Within DFT (PBEsol), BaFe2C2 [I4/mmm] is found to have a cell length a of 3.487 Å and a lattice parameter c of 11.07 Å. Within HSE06 hybrid DFT, orthorhombic Ba1 Bi2 Ca1 Zn1 [Cmc2_1, no. 36] is found to have a cell length a of 4.779 Å, a unit-cell parameter b of 18.63 Å, a lattice parameter c of 7.523 Å, a theoretical density of 6.554 g/cc, an average nearest-neighbor distance of 3.068 Å and a min. internuclear distance of 2.834 Å. Within r2SCAN meta-GGA, the Mn_V defect in cubic Pd3 V1 [Pm-3m, no. 221] (site fraction 1/8) is found to have a cell length a of 3.884 Å, a doped-site bond distance d_avg, averaged over the 12 nearest neighbours of 2.774 Å and a relative variation of the volume per atom of 0.281 %. Within r2SCAN+D3(BJ), Si substituting for As (6-fold site) in As2SSe2 [C2/m] (1 in 12) (remark: doubtful) is found to have a cell length a of 13.58 Å. Within r2SCAN meta-GGA, tetragonal La5 Ru1 Te4 [I4/m, no. 87] is found to have a cell length a of 10.10 Å, a lattice parameter c of 6.574 Å, a theoretical density of 6.463 g/cc, an average nearest-neighbor distance of 2.992 Å and a min. internuclear distance of 2.751 Å. orthorhombic Mo3 S4 Te4 W1 [Pmm2, no. 25] was studied in r2SCAN+rVV10, where its cell length a equals 3.352 Å, its unit-cell parameter b equals 13.78 Å and its lattice parameter c equals 5.781 Å. The Sn_Sb defect (7-fold site) in orthorhombic Rb1 Sb1 [P2_12_12_1, no. 19] (site fraction 1/16) was studied in HSE06 hybrid DFT, where its cell length a equals 7.250 Å, its unit-cell parameter b equals 7.484 Å, its lattice parameter c equals 12.97 Å, its doped-site bond distance d_avg, averaged over the 2 nearest neighbours equals 2.889 Å and its relative variation of the volume per atom equals 0.320 %. Mn4PSb3 [Pm] was studied in DFT (PBEsol), where its cell length a equals 5.847 Å, its unit-cell parameter b equals 3.514 Å, its lattice parameter c equals 6.183 Å, its theoretical density equals 8.052 g/cc, its average nearest-neighbor distance equals 2.423 Å and its mean interatomic distance between antimony and its 6 nearest neighbouring atoms equals 2.622 Å.